First-principles data

At the transition-state theory on optB88-vdW//r2SCAN+rVV10 (no better than guessing on published processes) level, the initial uptake of MoO2Cl2 after the inhibitor butanal (100 Pa; a layer with a one-molecule gap in each cell wherever it stays) on bare C54-TiSi<sub>2</sub>(001) substrate against an amorphous HfO<sub>2</sub> substrate with 6.7 × 10¹⁴ OH/cm² (P<sub>prec</sub> = 10 Pa) (remark: r2SCAN+rVV10 missed its lab check on sticking probabilities; first steps on ideal surfaces, not a film's selectivity; one patch of a glass that a learned potential made; the slab has a lower form; this approach missed its lab check on selectivity; uptake on HfO2 is rough) shows a log10 of the uptake rate on TiSi<sub>2</sub>(001) over that on HfO<sub>2</sub> at 250 °C of 0.0.